## orthorhombic ZrAg4 (Pnma)
r²SCAN results
Drude plasma energy ħΩ_p: 3.13 eV
root-mean-square Fermi velocity: 3.87 ×10⁵ m/s
interconnect figure of merit ρλ: 21.9 ×10⁻¹⁶ Ω m²
lowest plasma frequency ω_p: 2.86 eV
largest principal plasma frequency: 3.42 eV
figure of merit ρλ along the optimal transport axis: 20.6 ×10⁻¹⁶ Ω m²

## rhombohedral Zr3MnNi8 (R3m)
r²SCAN results
Drude plasma energy ħΩ_p: 2.52 eV
root-mean-square Fermi velocity: 2.40 ×10⁵ m/s
interconnect figure of merit ρλ: 20.5 ×10⁻¹⁶ Ω m²
lowest plasma frequency ω_p: 2.17 eV
largest principal plasma frequency: 2.68 eV
figure of merit ρλ along the optimal transport axis: 18.0 ×10⁻¹⁶ Ω m²

## triclinic Sn3Bi3Sb (P-1)
r²SCAN+rVV10 results
Drude plasma energy ħΩ_p: 7.39 eV
root-mean-square Fermi velocity: 11.5 ×10⁵ m/s
interconnect figure of merit ρλ: 11.0 ×10⁻¹⁶ Ω m²
lowest plasma frequency ω_p: 6.55 eV
largest principal plasma frequency: 8.08 eV
figure of merit ρλ along the optimal transport axis: 9.57 ×10⁻¹⁶ Ω m²

## tetragonal Mg3Ge2 (P43212)
r²SCAN results
Drude plasma energy ħΩ_p: 3.04 eV
root-mean-square Fermi velocity: 5.23 ×10⁵ m/s
interconnect figure of merit ρλ: 30.8 ×10⁻¹⁶ Ω m²
lowest plasma frequency ω_p: 2.97 eV
largest principal plasma frequency: 3.07 eV
figure of merit ρλ along the optimal transport axis: 29.4 ×10⁻¹⁶ Ω m²

## orthorhombic Zr3ZnC (Cmcm)
r²SCAN results
Drude plasma energy ħΩ_p: 3.10 eV
root-mean-square Fermi velocity: 3.23 ×10⁵ m/s
interconnect figure of merit ρλ: 18.1 ×10⁻¹⁶ Ω m²
lowest plasma frequency ω_p: 2.13 eV
largest principal plasma frequency: 4.36 eV
figure of merit ρλ along the optimal transport axis: 10.4 ×10⁻¹⁶ Ω m²

## orthorhombic CaPtSn2 (Cmcm)
r²SCAN results
Drude plasma energy ħΩ_p: 4.57 eV
root-mean-square Fermi velocity: 8.00 ×10⁵ m/s
interconnect figure of merit ρλ: 19.7 ×10⁻¹⁶ Ω m²
lowest plasma frequency ω_p: 4.35 eV
largest principal plasma frequency: 4.93 eV
figure of merit ρλ along the optimal transport axis: 16.2 ×10⁻¹⁶ Ω m²

## orthorhombic MoMnB2 (Amm2)
r²SCAN results
Drude plasma energy ħΩ_p: 2.27 eV
root-mean-square Fermi velocity: 2.94 ×10⁵ m/s
interconnect figure of merit ρλ: 30.9 ×10⁻¹⁶ Ω m²
lowest plasma frequency ω_p: 2.18 eV
largest principal plasma frequency: 2.38 eV
figure of merit ρλ along the optimal transport axis: 27.8 ×10⁻¹⁶ Ω m²

## tetragonal Ca2AuBi (P4/mmm)
r²SCAN+rVV10 results
Drude plasma energy ħΩ_p: 4.19 eV
root-mean-square Fermi velocity: 8.12 ×10⁵ m/s
interconnect figure of merit ρλ: 24.0 ×10⁻¹⁶ Ω m²
lowest plasma frequency ω_p: 2.30 eV
largest principal plasma frequency: 6.49 eV
figure of merit ρλ along the optimal transport axis: 10.5 ×10⁻¹⁶ Ω m²